{"formula": "GaAsO4", "sg": "P-421m", "case": "gap: HSE06, wavelength: 589, thickness: 500", "xc": "r²SCAN+rVV10 with independent particles and HSE06's gap", "ε_∞ (IPA)": 3.91}
{"formula": "Ruddlesden-Popper Al2La2SrO7", "case": "gap: HSE06, wavelength: 589, thickness: 500", "xc": "r²SCAN with independent particles and HSE06's gap", "ε_∞ (IPA)": 3.82}
{"formula": "CdP2O6", "sg": "I-4", "case": "gap: HSE06, wavelength: 589, thickness: 500", "xc": "r²SCAN with independent particles and HSE06's gap", "ε_∞ (IPA)": 2.47}